DFT results

crystal & case & method & energy of the S = 1 state relative to the S = 0 state [kJ/mol] \\
\hline
gaseous Ti(C14H19)Cl3 (C14H19 has SMILES CC1=C(C)C(C)c2c1c(C)[c-](C)c2C) & from the crystal with space group P212121, 4 formula units per primitive cell & r2SCAN on an unrelaxed geometry taken from a crystal & 211 \\